{"compound": "(0001) surface of AlN with three fluorine atoms for every four outermost aluminum atoms", "system": "surface Al atom (bonded to 3 N, and to Cl of the adsorbate; 1.8 Å below the adsorbate-free surface's top heavy atom) beside intact adsorbed SiMe3Cl, coverage = 1.00/nm2", "method": "r²SCAN on r²SCAN+rVV10 geometries", "remark": "the slab has an unscreened polarization field; at best metastable, as a reacted form is lower; a bond of the surface opens", "Bader effective charge of aluminum in the ground state [e]": 2.39, "Al Bader charge (core-hole state, incl. hole charge) [e]": 2.62}